Computed values

## fluorite-type Al2Cu [Fm-3m], (110) surface, 10.2 Å film
GGA-PBE results
remark: doubtful
average DOS within approximately ±0.2 eV of the Fermi level: 0.323 states/eV per atom

## orthorhombic Mo$_{2}$W [Fmmm, #69], (010) surface, 8.9-Å-thick slab
GGA-PBEsol results
average DOS within approximately ±0.2 eV of the Fermi level: 0.907 states/eV per atom

## orthorhombic NiTiGe$_{2}$ [Pmn2$_{1}$, #31]
GGA-PBE results
average DOS within approximately ±0.2 eV of the Fermi level: 0.418 states/eV per atom

## orthorhombic TaHfSi [Amm2, #38], (010) surface, 3.5-Å-thick slab
GGA-PBE results
average DOS within approximately ±0.2 eV of the Fermi level: 0.979 states/eV per atom